DFT results

crystal	space group	case	functional	remark	nearest-neighbor Si-O distance (charge state +2) [Å]	silicon displacement from the lattice site in the +2 charge state [Å]	nearest-neighbor Si-O distance (charge state 0) [Å]	silicon displacement from the lattice site in the 0 charge state [Å]
Zn2SnO4	P4122	Si on Sn's site	DD-RSH-CAM	this charge state isn't settled	1.72	0.28	1.78	0.02